With DFT-LDA, we obtain for CoNi3Al2 (space group Pmmm, no. 47) (spins 120° spiral) a maximum spin magnetic moment on a single atom of 1.238 Bohr magnetons and an energy relative to the state initialized with parallel spins of -1.208 meV per Co atom.

Calculations on Ti7Te (space group Fm-3m) with MACE-MPA-0 (machine-learned potential) yield an atomic volume of 17 Å3/atom.

With optB88-vdW, we obtain for Rb2ZrClBr5 (space group I4mm, no. 107) a theoretical energy gap of 2.6 eV.

With r²SCAN+rVV10, we obtain for niobium pentoxide (space group P-1, no. 2) (at 4 GPa) an average electron effective mass of 1.05 m0. Experimentally, Nb2O5 (phase not stated) at ambient pressure has an electron mass of 3 m_e (density-of-states).